First-principles data

According to PET-OMat-S (machine-learned potential), MAX-phase Ti2GaN (+0.75% uniaxial strain parallel to [0001]) has a strain energy E_s of 0.538 meV/atom and a uniaxial stress σ (positive in tension) of 1.728 GPa.

According to DFT (PBEsol), KNCO (space group No. 160) has a crystallographic density D_x of 1.707 g cm⁻³, an average nearest-neighbor distance of 1.599 Å, a unit cell dimension a of 4.143 Å, a lattice parameter c of 15.93 Å and an average distance from the K site to its 6 nearest neighbors of 2.793 Å.

According to HSE06+D3, Sc2S2Se (space group R-3m) has a calculated E_g (direct) of 3.341 eV, an arithmetic mean of the Voigt and Reuss shear moduli of 17.30 GPa, a Young's modulus E in the Hill approximation of 43.87 GPa, a second-order elastic constant C11 of 113.9 GPa, a second-order elastic constant C12 of 29.98 GPa and a second-order elastic constant C13 of 8.09 GPa.

According to DFT (r2SCAN), Cs3TaSe4 (space group No. 121) has an electron effective mass m* of 0.94 m_0.

According to DFT-LDA, BeBr2 (space group Ibam) has an electron effective mass m* of 0.29 m_0.

At the HSE06+D3(BJ) level, InB7P6As2 (space group P3m1) (+0.8% biaxial strain in the (0001) plane) shows a D(E) averaged from about 0.4 eV below to about 0.4 eV above E_F of 0.071 states/eV per atom.

According to DFT (r2SCAN), full-Heusler ZrCo2Ga (space group No. 225) (-1% isotropic strain within the (001) plane) has a D(E) averaged from about 0.2 eV below to about 0.2 eV above E_F of 0.353 states/eV per atom, a mean magnitude of the group velocity on the Fermi surface of 3.916 10⁵ m/s, a spin polarization near E_F of 80.37 %, a max. atomic spin moment m_s of 0.794 μ_B, a strain energy E_s of 1.912 meV/atom and a direction-averaged in-plane stress σ_ip (positive for tension) of -2.767 GPa.

According to GW (G₀W₀@PBEsol), BaSrAg2Te2F2 (space group No. 99) has a calculated E_g (direct) of 2.299 eV.

At the PBEsol+D3 level, C3H20N4O10 (space group No. 42) (P = 2 GPa) (remark: doubtful) shows a hole effective mass (harmonic mean over directions) of 5.491 m_0.

According to DFT (r2SCAN), Pb5SnSTeSe4 (space group Cm) (remark: doubtful: it includes the strain energy of another functional's geometry) has a formation enthalpy of -0.58 eV per atom.

At the hybrid DFT (HSE06) level, Cu5Zn4Pb (space group No. 123) (remark: doubtful: it includes the strain energy of another functional's geometry) shows a formation enthalpy of -0.01 eV per atom.

At the DFT (r2SCAN) level, K3FeO4 (space group No. 139) shows a calculated VBM–CBM gap of 0.53 eV.

According to DFT (PBEsol), RuRh2Al3 (space group P4/mmm) (on the lattice of RuRh2Ga3) has a calculated VBM–CBM gap of 0.00 eV.

According to DFT (r2SCAN), Ru2RhNiAl4 (space group No. 99) has a formation enthalpy of -0.84 eV per atom.

At the DFT (PBEsol) level, BaSrNi2Sn2 (space group No. 8) (-0.75% isotropic strain within the (001) plane) shows a D(E) averaged from about 0.2 eV below to about 0.2 eV above E_F of 0.555 states/eV per atom, a strain energy E_s of 0.712 meV/atom and a direction-averaged in-plane stress σ_ip (positive for tension) of -0.598 GPa.

At the SevenNet-0 (machine-learned potential) level, Cr3Al (space group No. 223) shows a formation enthalpy of -0.19 eV per atom.